r2SCAN run on GaAl5N6 (space group P31m) finished: hole mass (harmonic mean over directions) = 0.703 m_e
PBEsol run on RbPN2 (space group No. 227) finished: static dielectric constant = 13.4